Calculated properties

compound & space group & system & method & calculated first bright exciton energy (based on the G0W0 gap) [eV] \\
\hline
Mg$_{2}$GeS$_{4}$ & Pnma & gap: G0W0 & the Bethe-Salpeter equation (on r²SCAN's bands, from G0W0's gap) & 4.23 \\